Relaxed structures from a DFT study of Mn on Ge's site at the 90° Shockley partial in Ge (Fd-3m)

They can include metastable forms and reference structures, such as a clean host or a free molecule. Learned potentials proposed many of the starting structures, and made any amorphous part.

The defect in the dipole's cell (Ge575Mn, charge -2, net moment 3 μB), relaxed in r2SCAN:
576
Lattice="19.6666 -19.7399 -0.006 21.9507 19.7399 -0.0039 0 0 16.0607" pbc="T T T"
Ge 17.175 -13.565 0.039
Ge 24.103 -13.562 0.034
Ge 19.489 -12.741 0.031
Ge 26.371 -12.695 0.027
Ge 12.453 -10.281 0.028
Ge 19.459 -10.279 -0.007
Ge 14.793 -9.448 -0.003
Ge 7.799 -6.939 0.045
Ge 10.131 -6.032 0.042
Ge 32.067 6.056 0.045
Ge 34.403 6.953 0.04
Ge 27.416 9.459 -0.007
Ge 29.754 10.296 0.024
Ge 15.816 12.718 0.006
Ge 22.705 12.748 0.027
Ge 18.086 13.578 0.025
Ge 25.018 13.57 0.036
Ge 21.929 -16.856 0.083
Ge 17.27 -16.028 0.074
Ge 10.121 -3.511 0.057
Ge 33.16 -2.995 0.074
Ge 5.271 -2.865 0.093
Ge 39.556 -0.414 0.137
Ge 36.91 2.873 0.08
Ge 9.035 3.018 0.106
Ge 32.074 3.536 0.064
Ge 4.534 3.726 0.087
Ge 17.972 16.033 0.065
Ge 24.914 16.031 0.073
Ge 20.247 16.869 0.074
Ge 4.922 -0.405 0.228
Ge 2.568 0.422 0.167
Ge 37.168 0.402 0.168
Ge 32.698 -0.618 0.539
Ge 9.494 0.636 0.499
Ge 11.852 0.651 1.534
Ge 30.341 -0.655 1.552
Ge 16.463 -0.411 1.793
Ge 18.825 0.412 1.85
Ge 25.734 0.425 1.817
Ge 29.777 -10.233 1.942
Ge 32.086 -7.096 1.939
Ge 25.227 -6.994 1.949
Ge 27.528 -6.192 1.927
Ge 27.587 -3.754 1.897
Ge 20.774 -3.701 1.915
Ge 13.732 -3.626 1.908
Ge 29.896 -3.041 1.879
Ge 16.136 -2.86 1.904
Ge 23.106 -2.861 1.907
Ge 23.388 -0.406 1.861
Ge 19.108 2.865 1.901
Ge 26.073 2.875 1.912
Ge 12.308 3.035 1.871
Ge 28.473 3.649 1.92
Ge 21.441 3.708 1.912
Ge 14.62 3.75 1.89
Ge 14.68 6.19 1.925
Ge 21.547 6.171 1.946
Ge 16.979 7.001 1.944
Ge 10.123 7.093 1.942
Ge 12.433 10.23 1.948
Ge 20.657 -13.565 2.043
Ge 15.991 -12.746 2.042
Ge 22.951 -12.735 2.036
Ge 15.969 -10.272 2.009
Ge 22.915 -10.28 1.995
Ge 18.298 -9.454 1.996
Ge 11.288 -9.416 2.037
Ge 25.206 -9.439 1.984
Ge 18.333 -6.989 1.959
Ge 11.303 -6.906 2.039
Ge 20.663 -6.163 1.951
Ge 34.353 -6.237 2.027
Ge 13.664 -6.111 1.963
Ge 28.543 6.132 1.968
Ge 7.851 6.249 2.045
Ge 30.902 6.932 2.041
Ge 23.878 6.996 1.956
Ge 16.995 9.449 1.976
Ge 30.917 9.44 2.037
Ge 23.908 9.463 1.992
Ge 19.287 10.289 1.99
Ge 26.237 10.283 2.005
Ge 19.241 12.746 2.026
Ge 26.21 12.756 2.038
Ge 21.535 13.575 2.037
Ge 18.467 -16.851 2.086
Ge 20.76 -16.022 2.082
Ge 13.666 -13.586 2.057
Ge 6.584 -6.139 2.056
Ge 34.283 -3.803 2.073
Ge 6.506 -3.666 2.087
Ge 36.508 -2.882 2.091
Ge 8.825 -2.762 2.099
Ge 40.693 0.421 2.141
Ge 33.375 2.779 2.105
Ge 5.683 2.894 2.104
Ge 35.694 3.679 2.083
Ge 7.909 3.819 2.101
Ge 21.422 16.033 2.075
Ge 23.716 16.86 2.084
Ge 1.437 -0.417 2.158
Ge 36.14 -0.428 2.254
Ge 6.039 0.442 2.252
Ge 8.417 -0.319 2.441
Ge 33.762 0.337 2.474
Ge 12.942 -0.305 3.611
Ge 29.283 0.317 3.626
Ge 26.886 -0.416 3.781
Ge 15.342 0.423 3.782
Ge 28.632 -7.03 3.938
Ge 30.947 -6.325 3.935
Ge 30.947 -3.922 3.906
Ge 17.283 -3.696 3.919
Ge 24.222 -3.689 3.916
Ge 19.643 -2.872 3.92
Ge 26.54 -2.864 3.894
Ge 12.565 -2.755 3.907
Ge 19.934 -0.417 3.87
Ge 22.282 0.429 3.876
Ge 29.651 2.772 3.912
Ge 15.676 2.87 3.89
Ge 22.57 2.884 3.921
Ge 17.994 3.696 3.912
Ge 24.929 3.71 3.926
Ge 11.258 3.921 3.903
Ge 18.095 6.155 3.945
Ge 11.264 6.322 3.938
Ge 13.578 7.03 3.938
Ge 24.104 -13.56 4.048
Ge 19.495 -12.736 4.046
Ge 26.372 -12.694 4.041
Ge 12.454 -10.278 4.044
Ge 19.462 -10.274 4.008
Ge 26.339 -10.26 3.996
Ge 14.794 -9.446 4.013
Ge 21.774 -9.447 3.998
Ge 28.63 -9.449 3.952
Ge 14.824 -6.962 3.975
Ge 21.806 -6.986 3.962
Ge 17.178 -6.162 3.962
Ge 24.117 -6.148 3.952
Ge 25.031 6.176 3.964
Ge 20.405 6.995 3.959
Ge 27.383 6.98 3.979
Ge 13.579 9.448 3.956
Ge 20.433 9.456 3.993
Ge 27.413 9.464 4.012
Ge 15.868 10.267 3.992
Ge 22.744 10.284 4.004
Ge 29.751 10.303 4.042
Ge 15.831 12.702 4.034
Ge 22.706 12.748 4.039
Ge 18.098 13.571 4.044
Ge 25.018 13.57 4.05
Ge 21.93 -16.855 4.096
Ge 17.285 -16.02 4.09
Ge 17.183 -13.558 4.055
Ge 7.797 -6.934 4.061
Ge 10.131 -6.031 4.058
Ge 10.12 -3.51 4.072
Ge 33.169 -3.018 4.109
Ge 5.27 -2.865 4.105
Ge 36.928 2.88 4.103
Ge 9.034 3.018 4.12
Ge 32.091 3.531 4.078
Ge 4.534 3.727 4.101
Ge 32.075 6.055 4.057
Ge 34.408 6.957 4.057
Ge 17.995 16.025 4.092
Ge 24.914 16.032 4.085
Ge 20.265 16.866 4.097
Ge 4.921 -0.405 4.234
Ge 39.615 -0.411 4.176
Ge 2.567 0.421 4.168
Ge 37.262 0.419 4.233
Ge 9.491 0.636 4.515
Ge 32.723 -0.642 4.555
Ge 11.849 0.65 5.55
Ge 30.363 -0.656 5.551
Ge 16.462 -0.41 5.814
Ge 25.785 0.42 5.82
Ge 27.533 -6.186 5.942
Ge 20.78 -3.697 5.93
Ge 27.596 -3.745 5.907
Ge 13.731 -3.625 5.924
Ge 29.909 -3.04 5.895
Ge 16.136 -2.859 5.922
Ge 23.114 -2.856 5.921
Ge 23.42 -0.404 5.87
Ge 18.822 0.415 5.875
Ge 19.106 2.869 5.921
Ge 26.087 2.872 5.924
Ge 12.307 3.033 5.887
Ge 28.489 3.638 5.931
Ge 14.619 3.749 5.905
Ge 21.439 3.709 5.934
Ge 14.68 6.188 5.942
Ge 15.972 -10.269 6.024
Ge 22.919 -10.275 6.01
Ge 29.777 -10.232 5.957
Ge 18.302 -9.451 6.012
Ge 25.21 -9.434 5.999
Ge 32.087 -7.091 5.954
Ge 18.336 -6.986 5.974
Ge 25.233 -6.989 5.963
Ge 20.667 -6.16 5.966
Ge 34.36 -6.247 6.045
Ge 13.664 -6.109 5.979
Ge 28.55 6.125 5.979
Ge 21.546 6.172 5.965
Ge 16.981 6.993 5.958
Ge 23.876 6.998 5.977
Ge 10.122 7.093 5.957
Ge 17.001 9.437 5.992
Ge 30.918 9.441 6.048
Ge 23.906 9.465 6.011
Ge 12.433 10.234 5.962
Ge 19.29 10.285 6.006
Ge 26.235 10.285 6.024
Ge 19.25 12.74 6.045
Ge 18.48 -16.845 6.104
Ge 20.769 -16.016 6.097
Ge 13.671 -13.583 6.073
Ge 20.664 -13.559 6.059
Ge 15.996 -12.742 6.058
Ge 22.957 -12.731 6.05
Ge 11.289 -9.414 6.052
Ge 11.303 -6.904 6.054
Ge 6.582 -6.137 6.073
Ge 34.298 -3.815 6.104
Ge 6.504 -3.663 6.103
Ge 36.52 -2.884 6.107
Ge 8.823 -2.761 6.114
Ge 33.386 2.776 6.119
Ge 5.68 2.894 6.119
Ge 35.703 3.681 6.102
Ge 7.907 3.818 6.116
Ge 7.85 6.249 6.06
Ge 30.906 6.934 6.051
Ge 26.208 12.758 6.055
Ge 21.542 13.571 6.054
Ge 21.434 16.028 6.096
Ge 23.725 16.859 6.102
Ge 1.471 -0.416 6.176
Ge 40.75 0.431 6.165
Ge 36.166 -0.428 6.271
Ge 6.029 0.441 6.267
Ge 8.411 -0.319 6.456
Ge 33.786 0.331 6.481
Ge 12.938 -0.305 7.627
Ge 29.334 0.319 7.659
Ge 26.927 -0.416 7.798
Ge 15.335 0.423 7.797
Ge 30.964 -3.912 7.926
Ge 17.287 -3.693 7.934
Ge 24.23 -3.684 7.929
Ge 19.65 -2.869 7.935
Ge 26.551 -2.861 7.909
Ge 12.563 -2.756 7.923
Ge 19.955 -0.415 7.886
Ge 22.316 0.425 7.893
Ge 29.673 2.779 7.928
Ge 15.673 2.869 7.906
Ge 22.58 2.883 7.937
Ge 17.991 3.698 7.93
Ge 24.942 3.702 7.943
Ge 11.256 3.92 7.918
Ge 19.466 -10.271 8.023
Ge 26.341 -10.258 8.011
Ge 14.797 -9.442 8.028
Ge 21.777 -9.444 8.013
Ge 28.632 -9.446 7.966
Ge 14.827 -6.959 7.99
Ge 21.81 -6.983 7.977
Ge 28.638 -7.026 7.952
Ge 30.952 -6.316 7.952
Ge 17.182 -6.16 7.977
Ge 24.121 -6.145 7.967
Ge 18.093 6.157 7.966
Ge 25.037 6.171 7.979
Ge 11.262 6.322 7.953
Ge 13.576 7.032 7.953
Ge 20.403 6.997 7.976
Ge 27.39 6.972 7.994
Ge 13.577 9.452 7.973
Ge 20.432 9.458 8.012
Ge 27.415 9.459 8.026
Ge 15.87 10.256 8.004
Ge 22.743 10.286 8.023
Ge 15.837 12.685 8.048
Ge 21.93 -16.854 8.115
Ge 17.292 -16.014 8.105
Ge 17.189 -13.553 8.07
Ge 24.104 -13.559 8.065
Ge 19.499 -12.732 8.061
Ge 26.373 -12.692 8.056
Ge 12.457 -10.274 8.058
Ge 7.797 -6.936 8.075
Ge 10.13 -6.031 8.073
Ge 10.119 -3.51 8.087
Ge 33.192 -3.021 8.135
Ge 5.271 -2.864 8.124
Ge 36.94 2.884 8.119
Ge 9.033 3.018 8.136
Ge 32.106 3.549 8.09
Ge 4.535 3.728 8.118
Ge 32.081 6.064 8.066
Ge 34.414 6.963 8.072
Ge 29.752 10.301 8.055
Ge 22.706 12.749 8.06
Ge 18.101 13.566 8.057
Ge 25.018 13.572 8.068
Ge 17.997 16.018 8.112
Ge 24.915 16.033 8.105
Ge 20.267 16.864 8.109
Ge 39.646 -0.41 8.173
Ge 2.568 0.422 8.199
Ge 37.313 0.425 8.229
Ge 4.922 -0.405 8.259
Ge 9.488 0.636 8.529
Ge 32.816 -0.633 8.595
Ge 30.445 -0.671 9.58
Ge 11.846 0.651 9.566
Ge 16.461 -0.41 9.824
Ge 20.787 -3.695 9.944
Ge 27.605 -3.748 9.918
Ge 13.732 -3.625 9.938
Ge 29.917 -3.045 9.922
Ge 16.136 -2.859 9.935
Ge 23.124 -2.854 9.937
Ge 23.454 -0.405 9.894
Ge 18.823 0.415 9.882
Ge 25.838 0.412 9.852
Ge 19.107 2.868 9.934
Ge 26.105 2.869 9.944
Ge 12.305 3.034 9.902
Ge 21.44 3.71 9.945
Ge 14.617 3.75 9.92
Ge 15.978 -10.262 10.039
Ge 22.918 -10.277 10.025
Ge 29.775 -10.233 9.972
Ge 18.306 -9.446 10.027
Ge 25.209 -9.436 10.014
Ge 32.083 -7.086 9.976
Ge 18.341 -6.981 9.989
Ge 25.233 -6.99 9.977
Ge 20.671 -6.157 9.981
Ge 27.534 -6.187 9.955
Ge 13.665 -6.109 9.994
Ge 28.507 3.629 9.953
Ge 28.557 6.119 9.996
Ge 14.679 6.19 9.957
Ge 21.547 6.172 9.979
Ge 16.978 6.999 9.978
Ge 23.877 6.997 9.989
Ge 10.121 7.093 9.972
Ge 16.996 9.444 10.015
Ge 23.907 9.464 10.025
Ge 12.428 10.239 9.978
Ge 19.287 10.288 10.024
Ge 26.237 10.283 10.037
Ge 18.472 -16.849 10.123
Ge 20.764 -16.02 10.116
Ge 13.683 -13.571 10.087
Ge 20.66 -13.562 10.075
Ge 16.003 -12.732 10.072
Ge 22.954 -12.733 10.067
Ge 11.29 -9.413 10.066
Ge 11.303 -6.904 10.069
Ge 34.365 -6.264 10.052
Ge 6.583 -6.139 10.088
Ge 34.281 -3.849 10.137
Ge 6.505 -3.665 10.12
Ge 36.499 -2.891 10.109
Ge 8.823 -2.761 10.131
Ge 33.422 2.755 10.09
Ge 5.681 2.895 10.136
Ge 35.707 3.7 10.111
Ge 7.907 3.819 10.132
Ge 7.849 6.249 10.075
Ge 30.91 6.935 10.064
Ge 30.92 9.441 10.062
Ge 19.244 12.744 10.065
Ge 26.209 12.757 10.07
Ge 21.537 13.575 10.072
Ge 21.429 16.032 10.114
Ge 23.721 16.86 10.121
Ge 1.452 -0.415 10.204
Ge 36.209 -0.424 10.232
Ge 40.72 0.424 10.198
Ge 6.034 0.442 10.287
Ge 8.413 -0.319 10.473
Ge 33.889 0.334 10.536
Ge 12.939 -0.305 11.641
Ge 29.447 0.292 11.729
Ge 26.99 -0.447 11.831
Ge 15.338 0.423 11.81
Ge 17.287 -3.694 11.948
Ge 24.234 -3.689 11.946
Ge 19.649 -2.87 11.947
Ge 26.563 -2.883 11.932
Ge 12.565 -2.756 11.938
Ge 19.946 -0.416 11.892
Ge 22.302 0.427 11.89
Ge 29.705 2.77 11.947
Ge 15.674 2.87 11.92
Ge 22.578 2.883 11.947
Ge 17.992 3.698 11.944
Ge 24.941 3.704 11.95
Ge 11.256 3.922 11.933
Ge 19.463 -10.275 12.039
Ge 26.338 -10.262 12.027
Ge 14.798 -9.441 12.042
Ge 21.775 -9.447 12.029
Ge 28.627 -9.448 11.981
Ge 14.828 -6.959 12.005
Ge 21.81 -6.985 11.992
Ge 28.63 -7.03 11.967
Ge 30.935 -6.302 11.97
Ge 17.182 -6.16 11.992
Ge 24.122 -6.149 11.983
Ge 30.989 -3.898 11.952
Ge 18.094 6.157 11.98
Ge 25.037 6.172 11.991
Ge 11.262 6.324 11.968
Ge 13.576 7.033 11.968
Ge 20.404 6.997 11.991
Ge 27.39 6.974 12.003
Ge 13.576 9.452 11.985
Ge 20.431 9.458 12.027
Ge 27.416 9.459 12.04
Ge 15.865 10.268 12.029
Ge 22.743 10.286 12.037
Ge 21.928 -16.856 12.131
Ge 17.275 -16.024 12.123
Ge 17.181 -13.56 12.086
Ge 24.102 -13.562 12.08
Ge 19.493 -12.737 12.078
Ge 26.37 -12.695 12.072
Ge 12.459 -10.272 12.073
Ge 7.798 -6.938 12.091
Ge 10.131 -6.032 12.088
Ge 10.12 -3.51 12.103
Ge 5.271 -2.865 12.14
Ge 33.16 -2.85 12.052
Ge 36.919 2.87 12.13
Ge 32.134 3.546 12.074
Ge 4.533 3.726 12.134
Ge 32.087 6.061 12.073
Ge 34.414 6.968 12.082
Ge 29.754 10.298 12.071
Ge 15.824 12.702 12.074
Ge 22.705 12.749 12.074
Ge 18.09 13.577 12.076
Ge 25.017 13.571 12.083
Ge 17.982 16.031 12.119
Ge 24.914 16.032 12.121
Ge 20.256 16.867 12.129
Ge 39.599 -0.412 12.217
Ge 2.567 0.421 12.216
Ge 9.034 3.018 12.151
Ge 4.921 -0.405 12.274
Ge 37.236 0.402 12.269
Mn 32.392 -0.479 12.367
Ge 9.491 0.636 12.545
Ge 11.849 0.651 13.58
Ge 30.389 -0.646 13.836
Ge 16.462 -0.41 13.838
Ge 25.801 0.413 13.83
Ge 29.893 -3.039 13.94
Ge 16.137 -2.859 13.949
Ge 23.118 -2.86 13.948
Ge 23.428 -0.408 13.884
Ge 18.823 0.414 13.895
Ge 19.107 2.868 13.947
Ge 26.097 2.868 13.947
Ge 12.307 3.034 13.917
Ge 28.499 3.636 13.949
Ge 14.619 3.75 13.935
Ge 22.914 -10.282 14.041
Ge 29.774 -10.232 13.986
Ge 18.299 -9.454 14.042
Ge 25.204 -9.443 14.031
Ge 32.077 -7.091 13.977
Ge 18.336 -6.988 14.004
Ge 25.225 -7 13.996
Ge 20.667 -6.162 13.995
Ge 27.523 -6.202 13.976
Ge 13.665 -6.11 14.009
Ge 27.596 -3.77 13.951
Ge 20.782 -3.699 13.957
Ge 13.732 -3.626 13.953
Ge 21.44 3.709 13.957
Ge 28.555 6.123 14.005
Ge 14.679 6.19 13.971
Ge 21.547 6.172 13.993
Ge 16.979 6.998 13.993
Ge 23.877 6.998 14.002
Ge 10.121 7.094 13.987
Ge 16.996 9.443 14.029
Ge 23.908 9.464 14.039
Ge 12.429 10.236 13.991
Ge 19.286 10.29 14.038
Ge 18.469 -16.85 14.136
Ge 20.761 -16.021 14.131
Ge 13.661 -13.59 14.098
Ge 20.658 -13.565 14.09
Ge 15.988 -12.747 14.087
Ge 22.951 -12.736 14.082
Ge 15.969 -10.273 14.054
Ge 11.29 -9.415 14.082
Ge 11.303 -6.906 14.085
Ge 34.331 -6.205 14.063
Ge 6.584 -6.139 14.103
Ge 34.236 -3.763 14.058
Ge 6.506 -3.666 14.135
Ge 36.476 -2.877 14.121
Ge 8.825 -2.761 14.146
Ge 33.351 2.784 14.149
Ge 35.681 3.671 14.125
Ge 7.907 3.818 14.147
Ge 7.849 6.249 14.091
Ge 30.913 6.925 14.075
Ge 30.921 9.435 14.078
Ge 26.237 10.283 14.051
Ge 19.241 12.747 14.076
Ge 26.209 12.757 14.085
Ge 21.536 13.573 14.087
Ge 21.425 16.03 14.126
Ge 23.718 16.859 14.135
Ge 1.451 -0.417 14.219
Ge 35.991 -0.441 14.243
Ge 40.719 0.426 14.21
Ge 5.681 2.894 14.151
Ge 6.034 0.441 14.301
Ge 33.514 0.316 14.414
Ge 8.415 -0.319 14.488
Ge 12.941 -0.305 15.656
Ge 29.184 0.331 15.741
Ge 15.339 0.423 15.825
Ge 26.531 -2.88 15.943
Ge 19.946 -0.418 15.904
Ge 26.828 -0.428 15.859
Ge 22.302 0.425 15.902
Ge 15.675 2.87 15.935
Ge 11.258 3.922 15.948
Ge 26.338 -10.262 16.042
Ge 21.77 -9.451 16.044
Ge 28.629 -9.451 15.999
Ge 14.825 -6.963 16.02
Ge 21.802 -6.991 16.009
Ge 28.633 -7.034 15.986
Ge 30.947 -6.329 15.984
Ge 17.179 -6.163 16.007
Ge 24.111 -6.154 15.999
Ge 30.946 -3.929 15.958
Ge 17.285 -3.696 15.963
Ge 24.215 -3.696 15.965
Ge 19.648 -2.872 15.961
Ge 12.565 -2.756 15.953
Ge 29.632 2.777 15.97
Ge 22.577 2.882 15.96
Ge 17.993 3.697 15.959
Ge 24.938 3.704 15.96
Ge 18.094 6.155 15.995
Ge 25.036 6.172 16.004
Ge 11.263 6.324 15.983
Ge 13.577 7.032 15.983
Ge 20.404 6.996 16.004
Ge 27.389 6.974 16.017
Ge 13.576 9.452 15.999
Ge 20.432 9.458 16.04
Ge 15.861 10.279 16.034
Ge 22.743 10.285 16.051
